Calculated properties

We ran r2SCAN+rVV10 on a single Mo adatom on the Al(111) surface alloy with 25 at.% Si in the outermost layer (remark: the adatom is metastable, as it's lower once it enters or rearranges the surface; the added element's arrangement is assumed) and found that its nearest-neighbor Si distance at the lowest-energy site is 2.31 Å, its adatom height at the lowest-energy site, relative to the outermost atom of the clean surface is 1.17 Å and its magnitude of the Hirshfeld atomic spin population N↑ − N↓ of the adatom at the minimum-energy site is 0.97 μ_B.

We ran r2SCAN+rVV10 on a single Sb adatom on bare CoSi2(111), ending in a Si-Co-Si trilayer and found that its nearest-neighbor Si distance at the lowest-energy site is 2.75 Å, its adatom height at the lowest-energy site, relative to the outermost atom of the clean surface is 1.45 Å, its Bader charge at the lowest-energy site is 0.30 e and its magnitude of the Hirshfeld atomic spin population N↑ − N↓ of the adatom at the minimum-energy site is 0.00 μ_B.